Computed values

With LAK on r2SCAN geometries, we obtain for an O atom (bonded to 1 In, 1 Ga and 1 Zn; 2.56 Å from the defect) at an O vacancy (charge +2; the missing O was bonded to 2 Ga and 1 Zn; nearest metals Ga at 2.3 Å, Zn at 2.4 Å, Ga at 2.4 Å, Ga at 3.1 Å and In at 3.5 Å) in InGaZnO4 (amorphous) (remark: such values missed their lab check; a learned potential made the glass) a ¹⁷O quadrupolar coupling constant C_Q of 4.79 MHz.

With DFT-r2SCAN, we obtain for an O atom (bonded to 2 In, 1 Ga and 1 Zn at 1.90 to 2.36 Å) in amorphous InGaZnO_x (In/Ga/Zn molar ratio 2/2/1) (defect-free, quenched sample 3) (remark: such values missed their lab check; a learned potential made the glass) a ¹⁷O quadrupolar coupling constant C_Q of -1.63 MHz and an EFG asymmetry parameter η of 0.87.

Calculations on an O atom (bonded to 3 In and 1 Zn; 2.83 Å from the defect) at an O vacancy (charge 0; the missing O was bonded to 1 In and 3 Zn; nearest metals Zn at 1.5 Å, Zn at 1.7 Å, In at 1.9 Å, Zn at 2.5 Å and Zn at 3.6 Å) in amorphous InGaZnO_x (In/Ga/Zn molar ratio 1/1/4) with DFT-r2SCAN (remark: such values missed their lab check; a learned potential made the glass) yield a ¹⁷O quadrupolar coupling constant C_Q of 2.20 MHz and an EFG asymmetry parameter η of 0.83.

Calculations on an O atom (bonded to 1 Ga and 3 Zn; 3.17 Å from the defect) at an O vacancy holding two H (charge +2; as one H on metal and a hydroxyl; the missing O was bonded to 1 Ga and 3 Zn; nearest metals Ga at 1.8 Å, Zn at 2.1 Å, Zn at 2.3 Å, Zn at 2.8 Å and Zn at 3.3 Å) in amorphous In-Ga-Zn oxide (In:Ga:Zn = 1:3:6) with DFT-r2SCAN (remark: such values missed their lab check; a learned potential made the glass; the structure isn't a minimum in HSE06) yield a ¹⁷O quadrupolar coupling constant C_Q of -2.71 MHz and an EFG asymmetry parameter η of 0.75.